Computed values

At the HSE06+D3 level, BiSb5Se9 (Cm, #8) shows a theoretical band gap of 0.51 eV.
At the PBEsol level, SnGe4STe2Se2 (Pm) shows an energy of mixing from SnGe4SSe4 and SnGe4STe4 in the R3m structure of 16.62 meV/atom.
According to r²SCAN, substitutional Li on the Si site (Li(Si)) (site 3 of 5) in 15R-carborundum (1 out of 35) has a lattice constant a of 3.086 Å, a lattice constant c of 37.86 Å, a mean distance from the doped site to its 4 nearest neighbours of 2.095 Å and a change in volume per atom of 0.726 %.
At the HSE06 level, CsNa2TaS4 (100) (I-42m, #121) (7.2 Å thin film) shows a theoretical band gap of 3.67 eV.
At the r²SCAN level, Sn3O4 (tritin tetraoxide) (Pbam, #55) shows an electron effective mass of 0.41 m_e.
At the r²SCAN level, the (001) surface of ZrCoGe (Pnma) (7.1 Å film) shows a work function of 3.48 eV.
According to PET-OMat-S (machine-learned potential), Fe2RhAu (I4/mmm, #139) has a formation energy of 0.03 eV/atom.
At the GAM level, the (11-20) surface of Sn3P4 (R-3m) (10.2 Å film) (remark: doubtful: it includes the strain energy of another functional's geometry) shows a surface energy of 0.30 J/m2.
At the r²SCAN level, Zr4Cu4SiGe3As4 (I-42m) shows a density of 7.306 g/cm³, a mean distance to the nearest neighbour of 2.602 Å, a lattice constant a of 5.224 Å, a lattice constant c of 19.40 Å, a mean distance from Ge to its 8 nearest neighbours of 2.736 Å and a mean distance from Si to its 8 nearest neighbours of 2.729 Å.
At the PBEsol level, LiRuO3 (001) (P21/m, #11) (7.1 Å thin film) shows a work function of 5.74 eV.
According to PBEsol, a (100) film of CaIrSn (about 11 Å thick (on the ordered crystal's own axes), with Sr for the outermost Ca) has a density of states within about 0.2 eV of the Fermi level of 0.579 states/eV per atom.
According to SevenNet-0 (machine-learned potential), NbRu3Ni2Al4 (010) (Amm2, #38) (6.3 Å thin film) has a surface energy of 1.70 J/m2.
According to MACE-MPA-0+D3(BJ) (machine-learned potential), a neutral Pb-on-Ga antisite (Pb(Ga)) (site 1 of 2) in Ga2PbBr6 (R3, #146) (36-atom supercell, referenced to the pure elements) has a formation energy of 0.34 eV.
At the HSE06 level, Ga3Al5N4P4 (Pm) shows a theoretical gap between filled and empty levels of 0.561 eV.
At the HSE06 level, a neutral In-on-Ti antisite (In(Ti)) (14-fold site) in Ti5InGa2 (I4/mcm, #140) (32-atom supercell, referenced to the pure elements) (remark: doubtful: it includes the strain energy of another functional's geometry) shows a formation energy of 0.36 eV.
According to PET-MAD-S 1.6 (machine-learned potential), LaAuAl (Imm2, #44) has a shear modulus (Hill average) of 28.97 GPa, a Young's modulus (Hill average) of 75.44 GPa, a Poisson's ratio (Hill average) of 0.302, a longitudinal speed of sound in a polycrystal of 3.494 km/s, a transverse speed of sound in a polycrystal of 1.861 km/s and an elastic Debye temperature of 214.6 K.
According to PBEsol+DMFT, CoNiAs (F-43m, #216) has a largest lasting moment of a d shell in the paramagnet of 0.198 μB and a largest instantaneous moment of a d shell of 1.427 μB.
According to WC, a substitutional Co impurity (Co(Cr)) in alpha-elemental chromium (12.5% Co doping) (remark: doubtful) has a density of states within about 0.4 eV of the Fermi level of 0.768 states/eV per atom, a spin polarisation near the Fermi level of 18.45 %, a net spin moment of the cell of 2.595 μB and a largest spin moment on one atom of 1.090 μB.
At the MACE-MPA-0 (machine-learned potential) level, Ba4Au2O (I4/mmm, #139) shows a volume of 34.9 Å³/atom.
According to PBEsol, substitutional Al on the Sn site (Al(Sn)) (site 3 of 7) in Sn7Ge3Si4 (Cm, #8) (1 out of 21) has a density of states within about 0.4 eV of the Fermi level of 0.168 states/eV per atom.
According to r²SCAN, CsZnInCl6 (11-20) (P312, #149) (9.7 Å thin film) has a surface energy of 0.15 J/m2.
At the vdW-DF-C09 level, a neutral Cu vacancy defect (Vac(Cu)) (site 2 of 3) in ZrCu3 (C2/m, #12) (36-atom supercell) shows a density of states within about 0.4 eV of the Fermi level of 0.879 states/eV per atom.
At the LDA level, a neutral Cl vacancy defect (Vac(Cl)) (1-fold site) in Cs2TlCl5 (I4mm, #107) (32-atom supercell) shows a net spin moment of the cell of 1 μB and a largest spin moment on one atom of 0.375 μB.
At the HSE06 level, BaCa3O4 (Pm-3m) shows a bulk modulus of 98 GPa.
At the r²SCAN level, ScIn2AlGaN5 (Cm, #8) shows a shear modulus (Hill average) of 67.49 GPa, a Young's modulus (Hill average) of 177.8 GPa, an energy of mixing from ScIn2Ga2N5 and ScIn2Al2N5 in the Cm structure of 0.288 meV/atom, a Poisson's ratio (Hill average) of 0.317, a longitudinal speed of sound in a polycrystal of 6.771 km/s and a transverse speed of sound in a polycrystal of 3.502 km/s.
At the HSE03 level, the (11-20) surface of CoAuAgSn2 (P3m1) (6.5 Å film) (remark: doubtful: it includes the strain energy of another functional's geometry) shows a surface energy of 0.34 J/m2.
According to PBEsol+D3(BJ), a sheet of CuO2 (R-3m) (2 layers) has a theoretical band gap of 0.00 eV.
At the HSE06 level, K2CaBr4 (C2/m, #12) shows a theoretical smallest direct gap of 5.395 eV.
According to vdW-DF2, Hf2ZrTiS8 (Pm, #6) (remark: doubtful: it includes the strain energy of another functional's geometry) has a formation energy of -1.75 eV/atom.
At the HSE06 level, substitutional Ni on the Cr site (Ni(Cr)) in WMoCrC3 (P-6, #174) (1 out of 6) shows a density of states within about 0.4 eV of the Fermi level of 0.220 states/eV per atom.
According to PBEsol, LaNiSiN (100) (P4/nmm, #129) (5.7 Å thin film) has a surface energy of 1.69 J/m2.
According to GAM, Li2TiN2 (11-20) (P-3m1, #164) (9.1 Å thin film) has an ionization potential of 3.65 eV.